Calculated properties

1. Bi$_2$PdCaO$_6$ in #146: DSH calculated energy gap 2.91 eV
2. IrPt2Al2 in P-3m1, at 5 GPa: HSE06 calculated energy gap 0.00 eV
3. AlNbW$_2$ in #131: HISS calculated energy gap 0.00 eV
4. Rb2PdOSe in Imm2: BLYP calculated energy gap 0.79 eV
5. Al$_3$NP$_2$ in #156, -3% equibiaxial strain in (0001): LDA calculated energy gap 0.00 eV
6. TiTeSe2S2 in P-1, +3.6% biaxial strain in the (100) plane: r2SCAN+rVV10 calculated energy gap 0.36 eV
7. SnGe$_5$P$_6$ in #8, 6 GPa: r2SCAN calculated energy gap 0.00 eV
8. Cd4SnSSe4 in R3m, on the lattice of Pb4SnSSe4: HSE06 calculated energy gap 0.93 eV
9. FeV$_3$Nb$_2$ in #166, -3% equibiaxial strain in (0001): PBEsol calculated energy gap 0.00 eV
10. InAgMg in #216: HSE06 calculated energy gap 0.00 eV
11. WVCN in #31: LDA calculated energy gap 0.00 eV
12. ferroelectric orthorhombic HfO$_2$, (100) biaxial strain, ε$_∥$ = +2%, ε$_⊥$ = 0: DD-RSH-CAM calculated energy gap 7.00 eV [measured: unstrained HfO2 (phase not stated): band gap = 6.0 eV]